crystal, functional, remark, complex binding energy (positive if bound) for neutral pair from neutral constituents [eV]
Mo-site W paired with a neighbouring S vacancy in free-standing ML 2H-MoS2, r2SCAN+rVV10, not checked against measurements, -0.02
Ti-doped 2H-MoTe2 monolayer (free-standing) with Ti replacing Mo and a neighbouring adsorbed H atom, rev-vdW-DF2, the same atoms are lower as another defect; not checked against measurements, 1.15
W-site Mo paired with a neighbouring Se vacancy in free-standing ML 2H-WSe2, rev-vdW-DF2, not checked against measurements, -0.04
W-site Mn paired with a neighbouring S vacancy in free-standing ML 2H-WS2, hybrid DFT (HSE06), not checked against measurements, 1.19